Calculated properties

r2SCAN run on tetragonal Ir₅Sn₇ (space group I4mm) finished: root mean square Fermi speed = 0.40 ×10⁶ m/s, coupling weighted logarithmic mean phonon energy = 11 meV, coupling weighted root mean square phonon energy = 14 meV, lambda times mean square phonon energy = 72 meV², phonon energy below which half of lambda lies = 11 meV, highest phonon energy = 28 meV
r2SCAN run on orthorhombic Sr₄MgSi₂N₆ (space group Fddd), absolute temperature 600 K finished: frequency below which heat is carried (50%) = 108 cm-1, frequency below which heat is carried (90%) = 386 cm-1
PBEsol+SOC run on tetragonal BiCu₃Se₄ (space group I-42m) finished: plasma energy (a) = 2.6 eV, plasma energy (c) = 2.4 eV
r2SCAN+rVV10 run on tetragonal CdIn₂GeAs₄ (space group I-42m) finished: rms displacement along one axis at 0 K (Cd) = 0.046 Å, rms displacement along one axis at 0 K (In) = 0.042 Å, rms displacement along one axis at 0 K (Ge) = 0.042 Å, rms displacement along one axis at 0 K (As) = 0.043 Å